Simulation summary

Crystal	Symmetry	System	Functional	Remark	Isotropic hyperfine coupling constant of ¹⁷⁷Hf [MHz]	¹⁷⁷Hf dipolar HFC A_dip (A∥ = A_iso + 2A_dip) [MHz]
o-HfO2	Pca2_1	defect pair of a F-for-O substitution and a F-for-O substitution, charge -1, spin 1/2, on the O site with 3 Hf at a mean 2.10 Å and the O site with 4 Hf at a mean 2.18 Å, about C1 symmetry, nucleus: Hf with 7 O at 2.03 to 2.27 Å, 5.87 Å from the atom with the most spin	DD-PBE0 on HSE06 geometries	hardly checked against measurements for such a metal; this charge is never the stable one; the electron may be partly the host's own; the orbital term is left out, and may be large; the isotropic part lacks core polarization	9.18	0.34
HfZrO4	Pc	N on O's site next to Sc on Hf's site, polar orthorhombic phase, Hf and Zr in alternate (001) planes, charge +1, spin 1/2, on the O site with 2 Hf and 1 Zr at a mean 2.11 Å, about C1 symmetry, nucleus: Hf with 7 O at 2.08 to 2.29 Å, 3.1 Å from the atom with the most spin	DD-PBE0 on HSE06 geometries	the isotropic part lacks core polarization	26.3	2.52
HfO4Si	I4_1/amd	defect pair of an Y-for-Hf substitution and an Y-for-Hf substitution, charge 0, spin 1, about C2h symmetry, nucleus: Hf with 8 O at 2.10 to 2.30 Å, 4.14 Å from the atom with the most spin, mean of 2 alike	PBEsol on HSE06 geometries	the isotropic part lacks core polarization	-1.12	0.11